According to LAK on r2SCAN geometries, an O atom (bonded to 1 In, 1 Ga and 1 Zn; 3.98 Å from the defect) at an O vacancy holding two H (charge 0; as two H on metals; the missing O was bonded to 2 In, 1 Ga and 1 Zn; nearest metals Zn at 1.7 Å, Ga at 2.0 Å, In at 2.8 Å, In at 2.8 Å and In at 3.2 Å) in amorphous multicomponent oxide with In, Ga and Zn cations in a mole ratio of 3:2:1 (remark: such values missed their lab check; a learned potential made the glass; includes a lasting rearrangement of the glass) has a quadrupole coupling C_Q of ¹⁷O of 5.19 MHz.
According to r2SCAN, an O atom (bonded to 1 In and 3 Zn at 1.93 to 2.12 Å) in non-crystalline In-Zn oxide of metal composition In:Zn = 1:3 (non-defective cell, melt-quench realization 6) (remark: such values missed their lab check; a learned potential made the glass) has a quadrupole coupling C_Q of ¹⁷O of 2.16 MHz and a field-gradient asymmetry η of 0.47.
At the LAK on r2SCAN geometries level, an O atom (bonded to 1 Ga and 2 Zn; 2.90 Å from the defect) at an O vacancy holding two H (charge +2; as one H on metal and a hydroxyl; the missing O was bonded to 1 Ga and 2 Zn; nearest metals Ga at 1.9 Å, Zn at 2.0 Å, Zn at 2.5 Å, Ga at 3.3 Å and Zn at 3.4 Å) in amorphous multicomponent oxide with In, Ga and Zn cations in a mole ratio of 1:1:2 (remark: such values missed their lab check; a learned potential made the glass) shows a quadrupole coupling C_Q of ¹⁷O of 3.80 MHz.
According to HSE06 on r2SCAN geometries, an O atom (bonded to 4 Zn; 3.20 Å from the defect) at interstitial H (charge +1; as a hydroxyl; nearest metals Zn at 2.3 Å, Zn at 2.4 Å, Zn at 2.8 Å, Zn at 2.9 Å and In at 2.9 Å) in amorphous multicomponent oxide with In, Ga and Zn cations in a mole ratio of 1:3:6 (remark: such values missed their lab check; a learned potential made the glass) has a quadrupole coupling C_Q of ¹⁷O of -1.06 MHz.